AM05 predicts that the (110) surface of Zr5Rh4Cu [P4/mmm] (4.6 Å film) has a work function φ of 3.15 eV.
HISS predicts that the (010) surface of TiWB2 [Pmc21] (13.4 Å film) has a work function φ of 4.48 eV.
optB88-vdW predicts that the (10-10) surface plane of titanium cobalt silicide Ti2Co3Si [#194] (8.3 Å thick film) has a work function φ of 3.87 eV.
r2SCAN gives the (100) surface plane of intermetallic Ir3Ni [#139] (3.7 Å thick film) a work function φ of 5.55 eV.